First-principles data

We ran r2SCAN with semicore states on an O atom (bonded to 2 In and 1 Ga at 1.93 to 2.19 Å) in a-InGaZnO₄ (no defects, quench #4) (remark: such values missed their lab check; a learned potential made the glass) and found that its ¹⁷O quadrupole coupling C_Q (eQV_zz/h) is 4.18 MHz.